Simulation summary

PBEsol+SOC gives a (101) film of MoSi2 (around 12 Å in thickness) a workfunction of 5.0 eV. HISS predicts that a (101) film of AgPt4 (slab thickness ca. 10 Å, Miller indices {531} in the underlying cubic lattice, Rh substitution at the outermost Pt positions) (remark: doubtful) has a maximum local spin moment of 1.545 Bohr magnetons. r2SCAN0 predicts that Te at the Zn position (TeZn) in LiNbO3-type ZnGeO3 (site fraction 1/8) has a calculated largest energy gap near the Fermi level of 3.062 eV and a calculated energy of the lowest unoccupied state relative to the highest occupied state of 3.062 eV. r²SCAN gives Se substituting for Br (next to 1 Fe) in Cs3FeBr5 (I4/mcm) (1 in 20) a substitution energy E_sub of 1.3 eV. PET-OMat-S+D3(BJ) (machine-learned potential) gives ScSb3Se4Te2 (Cm) a bulk modulus of 37 GPa. r²SCAN gives Sc at the Nb position (ScNb) in Cr3Si-type RhNb3 (site fraction 1/24) a DOS near E_F (about ±0.4 eV) of 0.768 states/eV per atom. r²SCAN gives the orthorhombic Ga2Zn2Ag7(010) surface (Imm2) (slab thickness = 11.7 Å) a mean nearest-neighbour distance of 2.674 angstrom, an extent of the slab's atomic coordinates along the surface normal of 10.40 angstrom and a smallest interatomic separation of 2.642 angstrom. PBEsol gives a neutral Nb-on-Co antisite defect (NbCo) in tetragonal CoRhNb2 (P4/mmm) (relative to the pure elements, supercell of 32 atoms) (remark: doubtful) a ΔE_f of 1.0 eV. r²SCAN gives a neutral vacancy on the O sublattice (v_O) (4-fold site) in orthorhombic VCdO3 (Pnma) (supercell of 40 atoms) a total spin magnetic moment of the cell of 8 Bohr magnetons and a maximum local spin moment of 0.799 Bohr magnetons. vdW-DF predicts that Pb at the In position (PbIn) (site 2 of 3) in hexagonal BiIn4AuNi6 (P-6m2) (site fraction 1/12) (remark: doubtful: it includes the strain energy of another functional's geometry) has a substitution energy E_sub of 0.5 eV. BEEF-vdW predicts that the neutral H interstitial (H_i) in hexagonal Cu15Ni (P-6m2) (supercell of 48 atoms) has a DOS near E_F (about ±0.4 eV) of 0.328 states/eV per atom. PET-OMat-S (machine-learned potential) gives monoclinic AlTi8S9 (Cc) (intermediate pair configuration) (remark: doubtful: the cell, or its vacuum, may be too small for this result) a binding energy E_b of the defect pair (negative for attraction) of 0.029 eV. HSE06 gives monoclinic La4Br5Cl (C2/m) a DOS near E_F (about ±0.4 eV) of 0.374 states/eV per atom. PET-OMat-S (machine-learned potential) gives Co2Ni2PdSi10 (Imm2) a polycrystalline transverse sound velocity of 2.788 km/s and a Debye temperature from elastic wave velocities of 392.6 K. r²SCAN predicts that Br at the Se position (BrSe) (site 3 of 4) in monoclinic ZnMgSSe (Pm) (dopant: Br, 12.5%) has a length of lattice vector a of 6.979 angstrom, a lattice constant b of 4.043 angstrom, a unit-cell edge length c of 13.10 angstrom, a mean dopant-site bond length (CN = 4) of 2.746 angstrom and a change in cell volume per atom of 1.777 %. MS-PBEl predicts that a neutral V vacancy in V3Ir4Al8 (Pm-3m) (30-atom cell, from the pure elements) (remark: doubtful: it includes the strain energy of another functional's geometry) has a ΔE_f of 0.7 eV. r²SCAN gives NbRu2Fe (P4/mmm) a DOS near E_F (about ±0.4 eV) of 0.561 states/eV per atom, a DOS spin polarization near E_F of -25.89 % and a maximum local spin moment of 3.452 Bohr magnetons. HSE06 predicts that triclinic ZnHg2Cd3Te6 (P1) has a calculated largest energy gap near the Fermi level of 0.975 eV and a calculated energy of the lowest unoccupied state relative to the highest occupied state of 0.975 eV. r²SCAN predicts that monoclinic IrSb2 (P2_1/c) has a V/N of 22 Å3/atom. SCAN predicts that tetragonal Ti2LaO6 (I-42m) (remark: doubtful: it includes the strain energy of another functional's geometry) has a ΔE_f of -3.2 eV atom⁻¹. SCAN+rVV10 gives orthorhombic ZnCdMgSe3 (Imm2) (remark: doubtful: it includes the strain energy of another functional's geometry) a ΔE_f of -0.9 eV atom⁻¹. HISS gives a (100) film of Ta4WC5 (about 14 Å thick ({211} on the underlying cubic axes), with Hf for the outermost Ta) a calculated energy gap of 0.0 eV. HSE06+D3(BJ) predicts that trigonal Hf3STe5 (P3m1) has a DOS near E_F (about ±0.4 eV) of 0.115 states/eV per atom. SevenNet-0 (machine-learned potential) gives Hf at the W position (HfW) in monoclinic Al5W (C2/c) (site fraction 1/6) a substitution energy E_sub of -0.3 eV. HSE06 predicts that Ru substituting for In (site 1 of 2) in InSb-IV (Cmcm) (1 in 12) has a DOS near E_F (about ±0.4 eV) of 0.370 states/eV per atom. HISS predicts that orthorhombic NiYLa2 (Pnma) has a calculated energy gap of 0.0 eV. Stillinger-Weber (force field) gives tetragonal Hg5SeTe4 (I-4) a bulk modulus of 44 GPa. PBEsol+DMFT predicts that monoclinic Pd3PtAs (C2/m) has a largest lasting magnetic moment of any d shell in the paramagnetic regime of 0.023 Bohr magnetons, a highest instantaneous on-site magnetic moment of the d electrons of 0.730 Bohr magnetons and a mass enhancement m*/m of 1.038. r²SCAN predicts that orthorhombic Cu7Si (Immm) has a V/N of 12 Å3/atom. r2SCAN+rVV10 gives a sheet of monoclinic N2SI2 (P2_1/c) (2-layer-thick film) an ionization potential of 5.7 eV. PBEsol gives the rhombohedral Ti2HfC2(11-20) surface (R-3m) (slab thickness = 4.7 Å) a surface energy σ of 3.1 J/m^2. GAM predicts that Hg substituting for Au in Pd3AuZn4 (P4/mmm) (1 in 4) has a DOS near E_F (about ±0.4 eV) of 0.294 states/eV per atom.